Simulation summary

Calculations on monoclinic Pt3PdSi4 (No. 6) with PBE yield a density of states within about 0.2 eV of the Fermi energy of 0.230 states/eV per atom.